DFT results

crystal	symmetry	case	theory	remark	result
Ga dangling bond back-bonded to three N atoms near the interface of Si$_{3}$N$_{4}$ on the polar faces of Al$_{0.25}$Ga$_{0.75}$N	-	0.6 Å into the Al0.25Ga0.75N from interface 1, the metal face, (0001), of Al0.25Ga0.75N against Si3N4, total charge 0, reaction: Ga• + H2 → Ga-H + H	r2SCAN+rVV10	one path at one site in one model; an end point may not be fully relaxed; not checked against measurements	reaction energy referenced to isolated reactants, with the products fully separated 1.09 eV
cubic BAs	F-43m	Zr migration by the vacancy mechanism, path: the lowest for long-range travel, on B's site, paired with a vacancy of B, charge -2	r²SCAN	not checked against measurements	activation energy for migration 2.84 eV
the aqueous cleavage of the Si-O bond of Si(OH)3-OAs(OH)2 (a cluster model of arsenic-doped oxide) by OH⁻ with N(CH3)4⁺	-	3 further explicit waters, etchant at 1 mol/L, its parts already together, an alternative to the lowest path found, associative path	ωB97M-V/C-PCM//B3LYP-D4	this method missed its lab check	ΔG‡(25 °C, largest rise from reactants or any earlier minimum) 64.5 kJ mol⁻¹
amorphous oxide of Ga and Zn in the atomic ratio 1:2	-	Zn atom (bonded to 4 O at 1.92 to 2.05 Å), defect-free, melt-quenched sample 3	HSE06 on r2SCAN geometries	such values missed their lab check; a learned potential made the glass	⁶⁷Zn C_Q 24.5 MHz
Si dangling bond (backed by two Si and one O) near the interface of SiO2 on Si(001) under 1.5% biaxial tension	-	0.7 Å into the Si from interface 2, total charge 0, reaction: Si• + H2 → Si-H + H	r2SCAN+rVV10	one path at one site in one model; the same calculation in HSE06 missed its lab check	reaction energy referenced to isolated reactants, with the products fully separated 1.24 eV
silanol-terminated SiO$_{2}$(101) in the α-cristobalite structure, α$_{OH}$ = 4.9 OH/nm² (single silanols only)	-	reaction O-H* + VOCl3 → O-VCl3(OH)* (addition across a double bond), surface supercell of 1.63 nm²	HSE06-D3(BJ)//r2SCAN+rVV10	not checked against measurements; a lower path may exist	energy barrier measured from the adsorbed state 1.09 eV; transition-state energy relative to the separated reactants 0.54 eV; energy barrier of the reverse step 0.65 eV; overall kinetic barrier (largest cumulative energy climb between any state and a later one) 1.09 eV
aluminum arsenide	-	(V$_\text{As}$ + H$_\text{i}$) complex, charge 0, C2v symmetry, atom: the defect's H, with 2 Al as neighbours	r²SCAN	the cell may be too small; may depend on the cell's size and k-points	highest single-atom vibrational wavenumber with all other atoms frozen 1092 cm-1; second-highest vibrational wavenumber from the single-atom partial Hessian (all other atoms frozen) 703 cm-1; ν̃_E (softest axis, all other atoms fixed) 676 cm-1
aqueous hydrolysis of GeH$_{3}$-OH at the Ge–O linkage	-	associative route in pure H₂O, 3 explicit waters in addition to the reactants	ωB97M-V/C-PCM//B3LYP-D4	this method missed its lab check	ΔG‡(25 °C, largest rise from reactants or any earlier minimum) 102.7 kJ mol⁻¹; log10 of the Eyring rate constant per bond (s⁻¹) in pure water at 25 °C -5.2
zinc oxide	-	(Na$_\text{Zn}$ + S$_\text{O}$) complex, charge +3, C1 but nearly Cs symmetry, local vibrational mode: the 2nd highest of 6 found about its light atoms, an asymmetric O-S-O stretch	HSE06 at r2SCAN's lattice	its lab check passed, but had no case like this; further local modes may be missing	harmonic wavenumber ν̃ 795 cm-1
clean In$_{2}$O$_{3}$(111) (bixbyite, space group Ia-3)	-	S atom (bonded to H and C, and to In of the surface; donating an H bond to O) of intact adsorbed EtSH, surface concentration Γ = 0.56 nm⁻²	PBEsol ΔSCF on r2SCAN+rVV10 geometries	not checked against measurements; at best metastable, as a reacted form is lower	S 2p3/2 core-level shift relative to S bonded to H and C in gas-phase ethanethiol -0.33 eV
wurtzite beryllium oxide	-	point defect Pt$_\text{i}$	r2SCAN with HSE06 band edges	a lower state may be missing; spin-orbit coupling matters here, and is left out; less sure for a partly filled d or f shell; an unsure finite-size correction; the host's gap may be too narrow	(+4/+3) CTL above the VBM 2.00 eV; (+4/+3) CTL below the CBM 7.56 eV; (+3/+2) CTL above the VBM 2.27 eV; (+3/+2) CTL below the CBM 7.29 eV; (+2/+1) CTL above the VBM 2.77 eV; (+2/+1) CTL below the CBM 6.80 eV
vapor-phase conversion of WH(O)Cl$_{3}$ and AlH$_{3}$ into WH$_{2}$(O)Cl$_{2}$ and AlH$_{2}$Cl by exchange of ligands	-	-	transition-state theory with Eckart tunneling on ωB97M-V//ωB97X-D3(BJ) (ωB97X-V for some structures)	not checked against measurements; overstated, as the saddle lies below the reactants	log10 per-collision reaction probability (HPL, 100 °C) -2.2; log10 per-collision reaction probability (HPL, 200 °C) -2.5; log10 per-collision reaction probability (HPL, 300 °C) -2.7; log10 per-collision reaction probability (HPL, 400 °C) -2.8
amorphous In-Ga-Zn oxide (In:Ga:Zn = 1:4:1)	-	Ga atom (bonded to 4 O; 3.99 Å from the defect) at an O vacancy holding one H (charge +1; as H on metal; the missing O was bonded to 1 In and 2 Ga; nearest metals Ga at 1.8 Å, Ga at 1.9 Å, In at 2.4 Å, Ga at 3.2 Å and Ga at 3.5 Å)	r²SCAN	not checked against measurements; a learned potential made the glass; without the cell's charged background, about 0.2 eV higher per unit of positive charge; with the core hole its sign may differ	ΔE$_{B}$(Ga 1s, initial state) with respect to the pristine-film Ga average 0.38 eV; change in the atom's initial-state Ga 1s binding energy on introducing the defect 0.11 eV
aluminum nitride	-	(Li$_\text{Al}$ + Ti$_\text{Al}$) complex, charge -2, spin 1/2, about Cs symmetry, nucleus: Ti with 4 N at 1.86 to 2.16 Å, part of the defect and with the most spin	PBEsol on HSE06 geometries	transition-metal guests' couplings missed their lab check; the orbital term is left out, and may be large	dipolar hyperfine constant T for ⁴⁷Ti (A∥ = a$_{iso}$ + 2T) 13.5 MHz
pristine (10$\bar{1}$0) facet of β-phase Si$_{3}$N$_{4}$	-	C atom (bonded to 3 H and Si; C-Si 1.84 Å; one of 2 alike) of intact adsorbed SiMe3(NMe2), surface concentration Γ = 0.76 nm⁻²	r2SCAN+rVV10	a bond of the surface opens	shortest C–H bond 1.09 Å; longest C–H bond 1.10 Å; z coordinate relative to the highest non-hydrogen atom of the slab without adsorbate 3.0 Å
β-gallium oxide	-	(Hf$_\text{Ga}$ + O$_\text{i}$) complex, charge 0, spin 1/2, on the Ga site with 6 O at a mean 2.00 Å, about C1 symmetry, nucleus: Ga with 6 O at 1.86 to 2.19 Å, 3.34 Å from the atom with the most spin	DD-PBE0 on HSE06 geometries	this charge is never the stable one	⁶⁹Ga quadrupole coupling constant -25.6 MHz; ∫(ρ↑ − ρ↓) dV over the atom's Voronoi cell -0.002 electrons
2H-molybdenum ditelluride	-	point defect Sc$_\text{Mo}$	DD-RSH-CAM	this method missed its lab check on levels	E$_{ZPL}$ (electron capture, initial charge 0) 0.75 eV; relaxation energy E$_{rel}$ (electron capture, initial charge 0) 0.03 eV; PL peak position for radiative electron capture by the 0 charge state 0.71 eV; PL FWHM (300 K, electron capture, initial charge 0) 0.10 eV
a Si dangling bond (backed by three Si) with B in place of the Si near the interface of HfO2 on Si(001)	-	0.7 Å into the Si from interface 2, the lower (001) face of Si against HfO2	HISS	one site in one model; not checked against measurements	passivation reaction energy (negative if exothermic) exchanging atoms with α-rhombohedral B and Si (Fermi level at mid-gap of Si) 1.06 eV
ordered Hf$_{0.5}$Zr$_{0.5}$O$_{2}$	Pc, no. 7	(C$_\text{O}$ + C$_\text{O}$) complex, polar orthorhombic phase, Hf and Zr in alternate (001) planes, charge +1, spin 1/2, on the O site with 2 Hf and 2 Zr at a mean 2.19 Å and the O site with 2 Hf and 2 Zr at a mean 2.19 Å, about C1 symmetry, nucleus: O with 2 Hf at 2.05 to 2.12 Å and 1 Zr at 2.06 Å, 2.71 Å from the atom with the most spin	PBEsol on HSE06 geometries	this charge is never the stable one	¹⁷O isotropic hyperfine coupling constant -6.99 MHz; electron–nuclear dipolar coupling constant T for ¹⁷O (A∥ = A$_{iso}$ + 2T) -4.14 MHz; eQV_zz/h at the ¹⁷O nucleus 1.13 MHz; ∫(ρ↑ − ρ↓) dV over the atom's Voronoi cell 0.031 electrons
a-HfO$_{2}$ on a-InGa$_{3}$Zn$_{2}$O$_{8}$	-	O atom (bonded to 1 Ga at 1.98 Å and 3 Hf at 2.19 to 2.35 Å; 2.2 Å from the defect's centre; 1.4 Å into the amorphous HfO2 from the interface) at an O vacancy (charge +2; 2.0 Å into the amorphous HfO2 from the interface) in a stack	PBEsol ΔSCF on HSE06 geometries	atoms' shifts narrowly missed their lab check; one small model of the interface	O 1s XPS peak shift toward higher binding energy from the average position inside the amorphous HfO$_{2}$ before the defect is introduced 1.06 eV; O 1s binding energy shift due to initial-state effects, relative to the line averaged over the interior of the amorphous HfO$_{2}$ before the defect is introduced 1.15 eV; O 1s CLS, screening part (ref. mean line inside defect-free a-HfO$_{2}$) -0.09 eV
bare Ni(111)	-	ordered monolayer of the amine C6H7N (R-NH2 → RNH2*, R = phenyl), 3.21 molecules per nm², 1 per cell	rev-vdW-DF2	this kind of calculation missed its lab check; such tilts were far too large	polar angle of the tail axis measured from the substrate normal 48 deg
reaction Hf(CH3O)(MeCp)2(CH2)* → Hf(CH3O)(MeCp)2* + CH2* on Hf/N-terminated HfN(100)	-	-	rev-vdW-DF2	this method missed its lab check; only an estimate, as no saddle converged	transition-state energy relative to the adsorbed reactant 1.47 eV
initially clean, unterminated 4H-SiC(11$\bar{2}$0) after adsorbing 3.7 nm⁻² of Br	-	reaction 1/2 Br2(g) → Br(surface), cell area 1.07 nm²	rev-vdW-DF2//r2SCAN+rVV10	r2SCAN+rVV10 missed its lab check on metals	ΔE$_{r}$ averaged over coverage from 0 to this value -1.73 eV; average reaction energy from 1.9 per nm² to this coverage -1.63 eV
alpha-quartz germanium dioxide	P3$_{1}$21, no. 152	interstitial palladium diffusion, path: the lowest for long-range travel along one line, charge +2	HSE06	a rival form or path lies close; not checked against measurements	lowest principal value of the migration dipole tensor, P$_{saddle}$ − ⟨P$_{ground}$⟩ with the ground state averaged over its orientations (positive when it dilates the lattice) -1.2 eV; middle principal value of the elastic dipole difference between the transition state and the orientational average of the ground state, positive for expansion 0.1 eV; highest principal value of the activation elastic dipole tensor (saddle point minus orientation-averaged ground state, positive for expansion) 5.0 eV
amorphous In-Ga oxide (In:Ga = 3:1)	-	O atom (bonded to 2 In and 1 Ga; 3.70 Å from the defect) at interstitial H (charge -1; as a hydroxyl; nearest metals Ga at 2.3 Å, In at 2.7 Å, In at 2.8 Å, In at 2.9 Å and In at 3.1 Å)	r²SCAN	not checked against measurements; a learned potential made the glass; metals trap two of the electrons, and in HSE06 such forms are almost never as stable as charge +1; includes a lasting rearrangement of the glass; without the cell's charged background, about 0.2 eV higher per unit of positive charge; with the core hole its sign may differ	ΔE$_{B}$(O 1s, initial state) with respect to the pristine-film O average 0.10 eV; change in the atom's initial-state O 1s binding energy on introducing the defect -0.30 eV
monoclinic ZrO2	P21/c	N on O's site next to Ta on Zr's site, charge -1, spin 1/2, on the O site with 4 Zr at a mean 2.21 Å, about C1 symmetry, nucleus: Zr with 6 O at 2.08 to 2.29 Å and 1 N at 2.12 Å, 3.93 Å from the atom with the most spin	DD-PBE0 on HSE06 geometries	hardly checked against measurements for such a metal; the isotropic part lacks core polarization	Zr-91 spin-dipolar hyperfine constant A$_{dip}$ (A∥ = A$_{iso}$ + 2A_dip) -1.14 MHz
In-Ga-Zn oxide (amorphous, 1:3:2 metal atomic ratio)	-	Ga atom (bonded to 4 O; 2.82 Å from the defect) at interstitial H (charge +1; as a hydroxyl; nearest metals Zn at 2.4 Å, In at 2.5 Å, Zn at 2.6 Å, Ga at 2.8 Å and Zn at 3.5 Å)	LAK on r2SCAN geometries	such values missed their lab check; a learned potential made the glass	⁷¹Ga quadrupolar coupling constant C_Q 14.8 MHz
LaF3(0001)	-	ligand transfer F* + HI → I* + HF, which hands I to a top La atom (originally bonded to 9 F), 1.33 nm² cell	r2SCAN+rVV10	this method missed its lab check on barriers; a higher saddle may lie on the way; a lower path may exist; a more strongly bound state lies off this path; other bonds change too; the saddle may be that of another motion	effective barrier including desorption, defined as the largest rise from any state to a later state 0.56 eV
one Nb atom filling a monovacancy 4.6 Å beneath the Ru(10$\bar{1}$0) surface	-	-	RPBE on rescaled rev-vdW-DF2 geometries	the same calculation in rev-vdW-DF2 missed its lab check on pure metals	ΔE$_{sub}$ (Nb from Nb(s), Ru to Ru(s)) -0.59 eV
In at the Mo(110)/TaN(0001) coincidence interface with Ta-terminated WC-type TaN	-	areal solute density 1/1.05 nm⁻², commensurate 15:14 surface cells, θ = 0.4°, ε(TaN) = 1.4%, -0.7%	RPBE	not checked against measurements; an idealized interface, with no sites tried inside the TaN	min E$_{seg}$ vs. substitutional solute in bulk Mo (E$_{seg}$ < 0: segregation favored) -0.34 eV
diffusion of the pair of substitutional Sn and a vacancy on Al sites in bulk CsCl-type IrAl	-	-	PBEsol	not checked against measurements	diffusion barrier 2.46 eV
INT2 structure on the aqueous-phase pathway for Hf–O scission of Hf(OH)$_{3}$-OHf(OH)$_{3}$ (a molecular model of HfO$_{2}$) by the HF$_{2}$⁻ anion	-	6 further explicit waters, etchant at 1 mol/L, a path on which the metal first binds the new group; at this point: with the bond whole and a new group other than water on the metal	ωB97M-V/SMD//B3LYP-D4	-	Hf-O Wiberg bond order (bond to the leaving group) 0.49; IAO net charge q(Hf) of the central atom 1.79 e; leaving-oxygen IAO charge -0.81 e